Computed values

An Er atom occupying a Si lattice site in 4H-SiC (4H, Si(k) site, charge state +1, 2 unpaired electrons, free-carrier scattering neglected, defect concentration 1 × 10²⁰ cm⁻³) was studied in PBEsol (partly with r²SCAN force constants) + T-matrix and Boltzmann transport (remark: the same calculation in r2SCAN missed its lab check on dopants that give free carriers; the defect's scattering is probably a little low; leaves out scattering by the defect's spin or reorientation; rough, as its electronic state depends on the k-points; sensitive to a small gap between the defect's levels), where its mode-averaged phonon-defect scattering rate at ν = 2 THz equals 29 ns⁻¹, its mode-averaged phonon-defect scattering rate at ν = 3 THz equals 350 ns⁻¹, its mode-averaged phonon-defect scattering rate at ν = 4 THz equals 53 ns⁻¹, its mode-averaged phonon-defect scattering rate at ν = 6 THz equals 52 ns⁻¹, its mode-averaged phonon-defect scattering rate at ν = 8 THz equals 100 ns⁻¹ and its mode-averaged phonon-defect scattering rate at ν = 12 THz equals 120 ns⁻¹.